formula & system & method & remark & result \\
\hline
dried amorphous SiO2, with strained, exposed Si and 1.4 free OH per nm² & bis(ethylcyclopentadienyl)ruthenium adsorbed on a full inhibitor layer of aniline (bound by aniline → C6H6N* + H*; 1.4 per nm²), 1.45 nm² cell & transition-state theory on r²SCAN+rVV10 & not checked against measurements; one patch of a glass that a learned potential made; the slab has a lower form; with estimated vibrations & activation energy for molecular desorption from the Arrhenius equation at 250 °C 0.85 eV; log10 of the prefactor of molecular desorption in s⁻¹ at 250 °C 18.2; log10 k_des (k_des in s⁻¹) for desorption of the intact molecule at 150 °C 8.1; log10 k_des (k_des in s⁻¹) for desorption of the intact molecule at 250 °C 10.0; log10 k_des (k_des in s⁻¹) for desorption of the intact molecule at 350 °C 11.3 \\
hydroxyl-covered (-111) face of monoclinic-phase HfO2 with 2.3 singly coordinated and 2.3 bridging OH species per nm² & (cyclopentadienyl)tris(dimethylamido)hafnium adsorbed, 1.31 nm² cell & transition-state theory on HSE06-D3(BJ)//r²SCAN+rVV10 & not checked against measurements & activation energy for molecular desorption from the Arrhenius equation at 250 °C 1.47 eV; log10 k_des (k_des in s⁻¹) for desorption of the intact molecule at 150 °C 4.5; log10 k_des (k_des in s⁻¹) for desorption of the intact molecule at 250 °C 7.9; log10 k_des (k_des in s⁻¹) for desorption of the intact molecule at 350 °C 10.1; log10 k_des (k_des in s⁻¹) for desorption of the intact molecule at 450 °C 11.7 \\
bare W(110) & tetrakis(dimethylamido)hafnium adsorbed on a full inhibitor layer of dichlorodimethylsilane (bound by SiMe2Cl2 → SiC2H6* + 2 Cl*; 2.0 per nm²), less one molecule per cell,, 1.48 nm² cell & transition-state theory on rev-vdW-DF2//r²SCAN+rVV10 & not checked against measurements; with estimated vibrations & activation energy for molecular desorption from the Arrhenius equation at 250 °C 0.74 eV; log10 k_des (k_des in s⁻¹) for desorption of the intact molecule at 150 °C 10.2; log10 k_des (k_des in s⁻¹) for desorption of the intact molecule at 250 °C 11.9; log10 k_des (k_des in s⁻¹) for desorption of the intact molecule at 350 °C 13.1 \\
bare TiN(100) surface & tricarbonyl(cycloheptatriene)molybdenum adsorbed on a full inhibitor layer of bis(dimethylamino)dimethylsilane (bound by SiMe2(NMe2)2 → SiC4H12N* + C2H6N*; 1.1 per nm²), less one molecule per cell,, 1.78 nm² cell & transition-state theory on r²SCAN+rVV10 & not checked against measurements; with estimated vibrations & activation energy for molecular desorption from the Arrhenius equation at 250 °C 2.20 eV; log10 of the prefactor of molecular desorption in s⁻¹ at 250 °C 20.2; log10 k_des (k_des in s⁻¹) for desorption of the intact molecule at 150 °C -6.0; log10 k_des (k_des in s⁻¹) for desorption of the intact molecule at 250 °C -0.9; log10 k_des (k_des in s⁻¹) for desorption of the intact molecule at 350 °C 2.4 \\
Ru (0001), bare & bis(ethylcyclopentadienyl)ruthenium adsorbed on a full inhibitor layer of p-toluidine (bound by toluidine → C7H8N* + ½ H2; 1.9 per nm²), less one molecule per cell,, 1.57 nm² cell & transition-state theory on optB88-vdW//r²SCAN+rVV10 & not checked against measurements; with estimated vibrations & activation energy for molecular desorption from the Arrhenius equation at 250 °C 2.18 eV; log10 k_des (k_des in s⁻¹) for desorption of the intact molecule at 150 °C -7.5; log10 k_des (k_des in s⁻¹) for desorption of the intact molecule at 250 °C -2.5; log10 k_des (k_des in s⁻¹) for desorption of the intact molecule at 350 °C 0.8 \\